DFT results

crystal & system & method & result \\
\hline
the reactant complex of the gas-phase ligand exchange Sn(CH3)4 + AlCl3 → Sn(CH3)3Cl + Al(CH3)Cl2 & singlet & ωB97X-D3(BJ) & scissile Sn–C bond distance 2.19 Å; Sn-C Mayer bond order (bond broken by the reaction) 0.80; scissile Al–Cl bond distance 2.10 Å; Al-Cl Mayer bond order (bond broken by the reaction) 1.17; r(Sn–Cl) for the bond made in the reaction 5.27 Å; Mayer bond index of the Sn-Cl bond that the reaction creates 0.00 \\
the gas-phase protolysis Sn(CH3)4 + CH3C(O)OH → Sn(CH3C(O)O)(CH3)3 + CH4 & - & ωB97X-D3(BJ) & distance between the Sn and C atoms of the reacting bond in the first reactant 2.14 Å; Sn-C Mayer BO (reacting bond, reactant 1) 1.02; Sn Hirshfeld charge (first reactant) 0.52 e; bond distance d(H–O) (reactant 2, reacting bond) 0.97 Å; H–O Mayer bond order in the second reactant (reacting bond) 0.95 \\